Relaxed structures from a DFT study of SiH3 adsorbed on Ru/Si-terminated CsCl-type RuSi(110) precovered with 16.5 Ru per nm²

They can include metastable forms and reference structures, such as a clean host or a free molecule. Learned potentials proposed many of the starting structures, and made any amorphous part.

A slab (H3Ru48Si33), relaxed in rev-vdW-DF2 with the first 32 atoms held:
84
Lattice="10.1525 0 0 -3.3842 9.5719 0 0 0 25" pbc="T T F"
Ru 0.846 1.196 6
Si 3.384 1.196 6
Ru 5.922 1.196 6
Si 8.46 1.196 6
Si 0 3.59 6
Ru 2.538 3.59 6
Si 5.076 3.59 6
Ru 7.614 3.59 6
Ru -0.846 5.982 6
Si 1.692 5.982 6
Ru 4.23 5.982 6
Si 6.768 5.982 6
Si -1.692 8.375 6
Ru 0.846 8.375 6
Si 3.384 8.375 6
Ru 5.922 8.375 6
Si 0 0 8.072
Ru 2.538 0 8.072
Si 5.076 0 8.072
Ru 7.614 0 8.072
Ru -0.846 2.393 8.072
Si 1.692 2.393 8.072
Ru 4.23 2.393 8.072
Si 6.768 2.393 8.072
Si -1.692 4.786 8.072
Ru 0.846 4.786 8.072
Si 3.384 4.786 8.072
Ru 5.922 4.786 8.072
Ru -2.538 7.179 8.072
Si 0 7.179 8.072
Ru 2.538 7.179 8.072
Si 5.076 7.179 8.072
Ru 0.887 1.17 10.122
Si 3.391 1.206 10.145
Ru 5.95 1.173 10.118
Si -0.002 3.586 10.123
Ru 2.503 3.614 10.127
Si 5.076 3.579 10.141
Ru 7.576 3.618 10.122
Ru -0.812 5.957 10.127
Si 1.698 5.99 10.132
Ru 4.27 5.954 10.128
Si 6.775 5.991 10.145
Si -1.702 8.372 10.141
Ru 0.805 8.403 10.128
Ru 5.891 8.394 10.118
Si 8.46 1.196 10.153
Si 3.384 8.375 10.157
Ru -0.824 2.426 12.069
Ru 4.236 2.391 12.104
Ru 2.529 7.166 12.096
Ru 7.611 7.183 12.103
Si 5.104 0.001 12.242
Ru 7.626 0.016 12.231
Si 10.14 0.002 12.244
Si 1.688 2.391 12.241
Si 6.774 2.383 12.243
Si 3.383 4.783 12.213
Si 8.459 4.781 12.242
Si -0.003 7.176 12.213
Si 5.069 7.208 12.243
Ru 2.529 0.004 12.276
Ru 0.855 4.798 12.275
Ru 5.929 4.779 12.276
Ru 2.689 3.502 14.141
Ru 4.132 6.026 14.118
Ru -0.979 6.095 14.141
Ru 0.918 8.295 14.118
Ru 0.675 1.299 14.154
Ru 5.777 1.295 14.156
Ru 7.769 3.46 14.156
Ru 6.069 8.271 14.159
Ru 8.354 1.044 14.6
Ru 3.252 1.053 14.561
Ru 0.131 3.772 14.562
Ru 5.231 3.769 14.587
Ru 1.573 5.813 14.552
Ru 6.678 5.806 14.561
Ru 3.418 8.42 14.602
Ru -1.573 8.582 14.589
H 3.189 8.18 16.262
Si 4.252 9.554 16.576
H 6.683 0.698 17.486
H 5.241 8.843 17.452

A slab (H3Ru48Si33), relaxed in rev-vdW-DF2 with the first 32 atoms held:
84
Lattice="10.1525 0 0 -3.3842 9.5719 0 0 0 25" pbc="T T F"
Ru 0.846 1.196 6
Si 3.384 1.196 6
Ru 5.922 1.196 6
Si 8.46 1.196 6
Si 0 3.59 6
Ru 2.538 3.59 6
Si 5.076 3.59 6
Ru 7.614 3.59 6
Ru -0.846 5.982 6
Si 1.692 5.982 6
Ru 4.23 5.982 6
Si 6.768 5.982 6
Si -1.692 8.375 6
Ru 0.846 8.375 6
Si 3.384 8.375 6
Ru 5.922 8.375 6
Si 0 0 8.072
Ru 2.538 0 8.072
Si 5.076 0 8.072
Ru 7.614 0 8.072
Ru -0.846 2.393 8.072
Si 1.692 2.393 8.072
Ru 4.23 2.393 8.072
Si 6.768 2.393 8.072
Si -1.692 4.786 8.072
Ru 0.846 4.786 8.072
Si 3.384 4.786 8.072
Ru 5.922 4.786 8.072
Ru -2.538 7.179 8.072
Si 0 7.179 8.072
Ru 2.538 7.179 8.072
Si 5.076 7.179 8.072
Ru 0.815 1.216 10.117
Si 3.375 1.194 10.141
Ru 5.88 1.223 10.127
Ru 2.579 3.564 10.123
Si 5.083 3.599 10.147
Ru 7.642 3.565 10.12
Ru -0.886 6.011 10.122
Si 1.688 5.979 10.124
Ru 4.196 6.006 10.128
Si 6.767 5.973 10.14
Ru 0.88 8.349 10.125
Ru 5.963 8.348 10.128
Si -1.686 8.384 10.143
Si 3.39 8.383 10.131
Si 8.461 1.196 10.156
Si 0 3.588 10.153
Ru 2.535 0.003 12.098
Ru 0.865 4.82 12.07
Ru 5.93 4.785 12.108
Ru 4.221 9.557 12.095
Si -0.004 0.031 12.248
Ru -0.832 2.406 12.23
Si 1.68 2.395 12.245
Si 6.794 2.389 12.24
Si -1.686 4.776 12.242
Si 3.379 4.784 12.242
Si -0.003 7.174 12.244
Si 5.076 7.179 12.214
Si 1.688 9.568 12.212
Ru 4.222 2.396 12.278
Ru -2.532 7.173 12.274
Ru 2.544 7.192 12.273
Ru 5.985 1.111 14.116
Ru 4.379 5.902 14.14
Ru 5.822 8.428 14.123
Ru 0.706 8.491 14.143
Ru 1.011 1.088 14.165
Ru 2.371 3.695 14.154
Ru 7.48 3.677 14.15
Ru -0.694 5.847 14.158
Ru 3.261 8.207 14.55
Ru 8.497 1.243 14.602
Ru 3.51 1.414 14.599
Ru -0.103 3.434 14.601
Ru 4.952 3.456 14.556
Ru 1.821 6.167 14.56
Ru 6.92 6.16 14.579
Ru -1.786 8.194 14.562
H 8.048 1.202 16.221
Si -0.675 2.248 16.558
H 0.292 1.384 17.317
H 8.679 2.995 17.586
